{"formula": "ZrTiHf₂O₈", "sg": "#71", "xc": "GGA-PBEsol", "lowest optical phonon at the zone centre (negative if imaginary) [cm⁻¹]": 52.97}
{"formula": "BaMgPt2In", "sg": "I-4m2", "case": "on the lattice of BaMgPt2Al", "xc": "HSE", "density of states within about 0.2 eV of the Fermi level [states/eV per atom]": 0.380}
{"formula": "Ba₂MgAlBO₆", "sg": "#160", "xc": "r2SCAN+D4", "remark": "doubtful: the cell and its end members may not have kept one structure", "energy of mixing from Ba2MgB2O6 and Ba2MgAl2O6 in the R-3m structure [meV/atom]": 15.32}
{"formula": "In2GaAlP4", "sg": "P3m1", "case": "at 8 GPa", "xc": "WC", "theoretical band gap [eV]": 0.87, "experiment": "Al0.25Ga0.25In0.5P (alloy, F-43m) at ambient pressure: band gap = 2.25 eV (disordered alloy, at direct-indirect crossover composition)"}
{"formula": "Na₂ThAs₂", "sg": "#164", "case": "+2.4% biaxial strain in the (11-20) plane", "xc": "LC-ωPBE", "theoretical band gap [eV]": 5.88}
{"formula": "CuC4N2H4Cl2", "sg": "C2/m", "case": "at 3 GPa", "xc": "HSE06+D3(BJ)", "remark": "without LO-TO splitting", "top optical phonon [cm-1]": 3279}
{"formula": "Al₅NP₃As", "sg": "#44", "xc": "GGA-PBEsol", "transverse speed of sound in a polycrystal [km/s]": 4.105, "elastic Debye temperature [K]": 516.9}
{"formula": "CdP₄", "sg": "#14", "case": "on the lattice of MgP4", "xc": "HSE", "theoretical smallest direct gap [eV]": 1.043, "experiment": "unstrained CdP4 (monoclinic, P21/c): optical gap = 1.0 eV (polycrystal, 300 K, optical absorption edge)"}